Calculated properties

optB88-vdW//rev-vdW-DF2 predicts that the dissociation of adsorbed cyclo[CH(SiH)CHCHCHCH] into adsorbed Cp and SiH on Si-terminated RhSi(011) (MnP structure, axes b < a < c) (remark: not checked against measurements) has a reaction energy (each species adsorbed separately) of 0.46 eV.
rev-vdW-DF2//r²SCAN+rVV10 gives the reaction GeH4(g) + Cl* → H* + GeH3Cl(g) (exchange with a surface group; the two bonds swap partners) at a surface Si atom on chlorine-terminated Si(001)-2×1 surface (slab model with a 2.36 nm² lateral cell) (remark: not checked against measurements) an activation barrier (from the adsorbed state) of 1.50 eV, a transition-state energy (relative to the separated reactants) of 1.39 eV, a reverse barrier (from the adsorbed products) of 1.12 eV and an overall barrier (largest rise from any state to a later one, desorption included) of 1.50 eV.
PBEsol gives anatase TiO2 with 1 Y for Ti and 1 Ta for Ti in 16 formula units (lowest arrangement found, stress-free) (remark: the same calculation in r2SCAN+rVV10 missed its lab check; the rutile cell can't hold a distortion that may lower it; these methods wrongly put other TiO2 phases below rutile) an energy relative to the rutile phase of -51.5 meV per formula unit.
RPBE-D3//r²SCAN+rVV10 predicts that BCl3 adsorbed on bare GaN(10-10) (coverage 1.01 per nm², intact) (remark: not checked against measurements; at best metastable, as a reacted form is lower in r2SCAN+rVV10) has an adsorption energy (negative if bound) of -0.46 eV.
ωB97M-V//ωB97X-D3(BJ) predicts that gaseous CoF2Cl⁺ (cation of: chlorodifluorocobalt) (remark: a ground state's spin is unsure) has a ground-state spin multiplicity of 6.
r²SCAN-D4/SMD//B3LYP-D4 gives the aqueous reaction in which water, with the aid of HF, breaks the Si-Cl bond on post-halogen-etch silicon (modeled as the cluster Si(SiH3)3-Cl) (adduct-free direct alternative to the lowest reaction path identified, at 1 M etchant with 3 more explicit waters) (remark: this method missed its lab check) a Gibbs energy barrier at 25 °C (largest rise from the reactants or any minimum reached first) of 39.9 kJ/mol.
r2SCAN predicts that Ti solute at the Σ13 (431)/[-111] symmetrical tilt grain boundary of fcc Cu (solute at the most compressed Cu site of the GB, 1 atom per 0.98 nm²) (remark: this method missed its lab check) has a segregation energy from a substitutional site in bulk Cu (negative if bound) of -0.01 eV.
ωB97X-D3(BJ) gives gaseous VOF2⁺ (singlet, cation of: difluorooxovanadium) a V-O distance of 1.508 Å, a V-F distance (center to ligand) of 1.671 Å, a F-V-F angle of 118 degrees and a F-V-O angle of 109 degrees.
scalar-relativistic Hartree-Fock predicts that an isolated system of one neutral sulfur atom and one neutral cadmium atom (head-on impact, CM-frame energies, lowest electronic state obtained) (remark: not checked against measurements) has a distance of closest approach (at 1000 eV) of 0.563 Å and a distance of closest approach (at 3000 eV) of 0.3823 Å.
ωB97M-V/C-PCM//B3LYP-D4 gives the aqueous oxidation of the Si-Si bond of SiH-Si at a corner of a ten-atom cage cut from silicon and capped with H, as on a (111) face (a cluster model of silicon) by H2O2 (concerted oxidation with 3 additional explicit waters, etchant concentration 1 mol L⁻¹) (remark: this method missed its lab check) a Gibbs energy barrier at 25 °C (largest rise from the reactants or any minimum reached first) of 130.4 kJ/mol and a log10 of the Eyring rate per bond in s⁻¹ (25 °C, 1 mol/L of etchant) of -10.1.
harmonic transition-state theory on optB88-vdW//rev-vdW-DF2 predicts that the process Al(Me-amd)(C2H5)2_ad → Al(Me-amd)(C2H5)_ad + C2H5_ad on the Al/Ni-terminated NiAl(110) slab (Me-amd: N,N'-dimethylacetamidinate) (remark: the same calculation in rev-vdW-DF2 missed its lab check on barriers) has a log10 of the forward rate constant in s⁻¹ (200 °C) of 10.8, a log10 of the forward rate constant in s⁻¹ (300 °C) of 11.2, a log10 of the forward rate constant in s⁻¹ (400 °C) of 11.6, a log10 of the backward rate constant in s⁻¹ (300 °C, per site at unit coverages) of 8.8 and a log10 of the reaction probability per collision from the gas (300 °C) of 0.0.
RPBE//rev-vdW-DF2 predicts that CHNH2(ads) → NH2(ads) + CH(ads) on Rh(111) has an activation barrier from the adsorbed reactant of 1.03 eV.
r²SCAN+rVV10 predicts that a free-standing rock-salt (Fm-3m) ZnO(110) slab with 3 cation layers (clean surface) (remark: not checked against measurements; it may have no barrier to the lower form; only metastable) has a surface stress along the cell's 3.01 Å edge (positive if tensile) of -1.57 N/m, a surface stress perpendicular to the cell's 3.01 Å edge (positive if tensile) of 8.15 N/m and a magnitude of the shear surface stress along the cell's 3.01 Å edge of 0.02 N/m.
optB88-vdW//r²SCAN+rVV10 gives the reaction N-H* + HfCp(NMe2)3 → N-Hf(C5H5)(NMe2)2* + HNMe2 (HfCp(NMe2)3 = (cyclopentadienyl)tris(dimethylamido)hafnium) at a full inhibitor layer of butyltrihydroxysilane (bound by Si(nBu)(OH)3 + NH2* → SiC4H11O3* + NH3; 3.4 per nm²), less one molecule per cell, on a-Si3N4 slab terminated by NH2 (4.3 nm⁻²) and NH (4.3 nm⁻²) (1.16 nm² of surface per supercell) (remark: not checked against measurements; an unconfirmed saddle; its edge-sharing tetrahedra may be unusually reactive; one patch of a glass that a learned potential made; the reference layer relaxed to a lower form; the slab has a lower form) a transition-state energy (relative to the separated reactants) of 0.93 eV, an activation barrier (from the adsorbed state) of 2.48 eV and a shift of the transition-state energy by the inhibitor (inhibited less uninhibited surface, each at its best site) of 1.54 eV.
transition-state theory on r²SCAN+rVV10 predicts that the reaction Ru(EtCp)(dmpd) → Ru(EtCp)* + dmpd* (Ru(EtCp)(dmpd) = (2,4-dimethylpentadienyl)(ethylcyclopentadienyl)ruthenium) at a full inhibitor layer of ethanol (bound by EtOH → C2H5O* + ½ H2; 6.7 per nm²), less one molecule per cell, on pristine TiN(100) (1.78 nm² supercell, gas pressure 10 Pa) (remark: not checked against measurements; from a constrained structure, not a true saddle; the final products' energy is unknown; with estimated vibrations) has a log10 of the net rate per site in s⁻¹, ignoring competing reactions (150 °C) of -66.3, a log10 of the net rate per site in s⁻¹, ignoring competing reactions (250 °C) of -53.9 and a log10 of the net rate per site in s⁻¹, ignoring competing reactions (350 °C) of -45.5.
r2SCAN predicts that Si3Ge (P-4m2) with Sn on 2.08% of the Ge sites (2.5×10²⁰ cm⁻³) (ordered alloy, periodic array of neutral dopants, at the undoped r2SCAN lattice, no spin-orbit coupling) (remark: not checked against measurements) has a number of free carriers per dopant in the host's bands of 0.00.
PBEsol predicts that wurtzite AlN with B on 25% of the cation sites (stress-free, one quasi-random Al36B12N48 cell, single domain) (remark: the same calculation in r2SCAN+rVV10 missed its lab check) has a piezoelectric constant d33 of 4.5 pm/V, a piezoelectric constant d31 of -2.3 pm/V, a piezoelectric constant d15 of -1.8 pm/V and a piezoelectric constant d33,f of a clamped film (along c) of 3.07 pm/V.
r²SCAN on HSE06 geometries gives the Si-Li pair (Si(Ga)–Li(Zn)) in InGaZnO4 (P2/m, #10) (Ga and Zn ordered in rows, charge +1, spin 1/2, about C1 symmetry, nucleus: Zn with 4 O at 1.97 to 2.03 Å, 2.03 Å from the atom with the most spin) a quadrupole coupling eQVzz/h of ⁶⁷Zn of 12.2 MHz and a net spin on the atom (in its Voronoi cell) of 0.003 electrons.
a collision-limit estimate on PBE0-D3(BJ) predicts that the gas-phase reaction SeH(NHtBu) → SeH + NHtBu (remark: not checked against measurements) has a log10 of an upper bound on the high-pressure rate constant in s⁻¹ (200 °C) of -5.9, a log10 of an upper bound on the high-pressure rate constant in s⁻¹ (300 °C) of -1.7 and a log10 of an upper bound on the high-pressure rate constant in s⁻¹ (400 °C) of 1.2.
ωB97M-V//ωB97X-D3(BJ) predicts that gaseous MoCl4Br⁺ (singlet, cation of: bromotetrachloromolybdenum) has an electronic energy of the triplet relative to the singlet of 0.38 eV.
r²SCAN+rVV10 gives CF3C2H4SH adsorbed on amorphous Al2O3 surface with an OH density of 7.2 nm⁻² (1.11 nm² of surface per supercell) (remark: not checked against measurements; one patch of a glass that a learned potential made; the slab has a lower form) a molecular adsorption energy (negative if bound) of -0.99 eV.
HSE06 predicts that the Li-N pair (Li(i)–N(O)) in monoclinic HfO2 (ground-state configuration in each charge state) (remark: the pair may not be bound; not checked against measurements) has a lowest principal value of the elastic dipole (positive if it expands the crystal) (charge +2, Fermi level at the valence band top) of 2.6 eV, a middle principal value of the elastic dipole (positive if it expands the crystal) (charge +2, Fermi level at the valence band top) of 10.9 eV and a highest principal value of the elastic dipole (positive if it expands the crystal) (charge +2, Fermi level at the valence band top) of 12.4 eV.
r²SCAN + Boltzmann transport with a constant mean free path gives LuCoGe2 (Cmcm, #63) (r2SCAN-optimized geometry with lattice parameters a < c < b) (remark: not checked against measurements) a transverse orbital magnetoresistance Δρ/ρ (averaged over three axes, with field times mean free path at 100 T nm) of 1.5 %, a transverse orbital magnetoresistance Δρ/ρ (averaged over three axes, with field times mean free path at 1000 T nm) of 38 %, a longitudinal orbital magnetoresistance Δρ/ρ (averaged over three axes, with field times mean free path at 100 T nm) of 0.76 % and a longitudinal orbital magnetoresistance Δρ/ρ (averaged over three axes, with field times mean free path at 1000 T nm) of 17 %.
HSE06 gives hydrogen interstitial close to the amorphous Al2O3/amorphous In3GaZn2O8 interface (2.5 Å into the amorphous In3GaZn2O8 from interface 1, bonded to 1 O at charge +1, bonded to 1 O at charge -1, Fermi level at the VBM of amorphous In3GaZn2O8, against H2 molecules) (remark: one site in one model; the H stays a proton, with its electrons on the stack's own atoms; not checked against measurements) a formation energy (charge -1) of 2.61 eV.
PBEsol predicts that Ta (Im-3m, #229) (under [210] uniaxial tensile stress) has a true tensile stress (at 15% tensile strain) of 17.2 GPa, a true tensile stress (at 17.5% tensile strain) of 17.8 GPa, a true tensile stress (at 18.8% tensile strain) of 17.7 GPa and a true tensile stress (at 20% tensile strain) of 16.8 GPa.
PBE0-D3(BJ) gives the gas-phase reaction InH2Cl → InHCl + H a In-H distance to the leaving ligand in the reactant of 1.706 Å, a total Wiberg-Mayer bond order to the leaving ligand of 0.91, a relaxed force constant of the bond that breaks of 203 N/m, a Bader charge on the leaving ligand in the reactant of -0.32 e and an electronic dissociation energy to unrelaxed fragments of 293 kJ/mol.
r²SCAN+rVV10 gives a van der Waals heterostructure of monolayer WS2 on polar monolayer Ga2S3 (α-In2Se3 structure) (2×2 on √3×√3 cells, rotated by 30°, the polar layer strained to fit, as the polar layer's dipole switches from away from WS2 to toward it) (remark: not checked against measurements) a change in energy of 0.55 meV/Å², a change in the electrostatic potential step (vacuum above minus below) of 3.000 V, a change in the valence band offset (WS2's edge minus the polar layer's) of -1.423 eV, a change in the conduction band offset (WS2's edge minus the polar layer's) of -1.459 eV and a change in the mean electrostatic potential at WS2's atoms relative to the polar layer's of 1.472 V.
harmonic transition-state theory on optB88-vdW//rev-vdW-DF2 predicts that the reaction Sc(CH3NC(CH3)NCH2)(Me-amd)* → Sc(Me-amd)* + CH3NC(CH3)NCH2* on Al/Sc-terminated Al3Sc(111) (Me-amd: N,N'-dimethylacetamidinate) (remark: the same calculation in rev-vdW-DF2 missed its lab check on barriers) has a log10 of the forward rate constant in s⁻¹ (200 °C) of 1.1, a log10 of the forward rate constant in s⁻¹ (300 °C) of 2.8, a log10 of the forward rate constant in s⁻¹ (400 °C) of 4.0 and a log10 of the backward rate constant in s⁻¹ (300 °C, per site at unit coverages) of 7.5.
PW6B95-D3(BJ)//ωB97X-D3(BJ) predicts that the gas-phase abstraction GeCl4 + SiCl3 → GeCl3 + SiCl4 has a reaction enthalpy at 298 K of -77.3 kJ/mol.
optB88-vdW//rev-vdW-DF2 predicts that the reaction Al(N(CH3)2)3* + IrCl(CO)3* → Al(N(CH3)2)3Cl* + Ir(CO)3* on Al/Ir-terminated IrAl(110) (remark: this method puts whole depositions too far uphill) has a reaction energy (each species adsorbed separately) of -0.51 eV.
r2SCAN gives SrHgPb (P63mc, #186) (r2SCAN lattice parameters and atomic positions) a mean Fermi velocity of 5.87 ×10⁵ m/s.
r2SCAN gives off-center Cl on Mo's site in Al8Mo3 (C2/m) (the 4i Mo site, cell with β = 101°) a relaxation volume (220-site supercell) of 9.9 Å³, a distance from the defect atom to the nearest Al atom of 2.39 Å and a displacement of the Cl defect atom from the center of its site of 1.09 Å.